At the r2SCAN+rVV10 level, Ba2 O5 Se1 (space group #14) shows a magnetic moment of 0.00 μ_B/atom.

According to r2SCAN+rVV10, Bi3 La4 Te1 (space group #166) has an E_f of -1.46 eV atom⁻¹.

At the DFT (r2SCAN) level, interstitial O in LaAu2In4 (space group Pnma) shows a single-atom oxygen binding energy in the host of 2.78 eV, a lattice volume expansion due to a single oxygen interstitial of 14.8 Å³ and a change in total magnetic moment of the cell on adding one O atom of 0.00 μB.

At the DFT (r2SCAN) level, the (211) surface of MnRh (space group Pm-3m) shows a specific surface energy of 2.19 J/m².

At the hybrid DFT (HSE06) level, Ba1 Gd2 Ni1 O5 (space group #71) shows a calculated band gap of 3.58 eV.

According to RPBE, the (20-1) Ag1 Zn4 surface (space group #11) (remark: on (20−1), next to Zn) has a dissociative adsorption barrier of gas-phase CO₂ (RPBE) of 1.642 eV, an E_TS for CO₂ dissociation in RPBE of 1.64 eV and a RPBE energy of CO₂ fragments coadsorbed on neighboring sites of 1.49 eV.

According to hybrid DFT (HSE06), lanarkite (Pb₂O(SO₄)) has a calculated band gap of 4.29 eV.

According to DFT (r2SCAN), B1 Ti16 (space group #164) (without spin polarization) has an E_f of -0.01 eV atom⁻¹.

At the DFT (r2SCAN) level, Mo3 Nb8 O32 Rh1 (space group #1) (remark: the magnetic order is undecided) shows a magnetic moment of 0.07 μ_B/atom.

According to DFT (r2SCAN), Ca2Al2Sn2O9 (space group Pbcn) has a bulk modulus B_0 of 133 GPa.

According to r2SCAN+rVV10, the (102) surface of Li4CuAgGe2 (space group I-42d) has an electron work function of 4.00 eV.

At the DFT (r2SCAN) level, low-temperature LaIr₂Si₂ shows a charge-current spin polarization P_j (majority spin positive) of 0.00 %, a minimum plasma frequency over all directions of 3.32 eV, a ħω_p (largest principal component) of 5.30 eV, a ρ × λ of 18.8 10⁻¹⁶ Ω m², a (ρλ)_min (best transport axis) of 11.7 10⁻¹⁶ Ω m² and a ρ × λ (worst-case axis) of 27.0 10⁻¹⁶ Ω m².

At the r2SCAN0 level, Ba24 Mg1 O32 Sr7 (space group #160) shows an E_f of -2.75 eV atom⁻¹.

At the r2SCAN+U level, CoAs2O6 (space group P-31m) shows an elastic shear modulus of 86 GPa and a modulus of elasticity of 221 GPa.

According to G0W0@r2SCAN, Ruddlesden-Popper Ba2SnO4 (space group I4/mmm) has a calculated E_g (G0W0) of 4.75 eV.

According to DFT (r2SCAN), Ga7 Sr8 (space group #198) has an E_f of -0.48 eV atom⁻¹.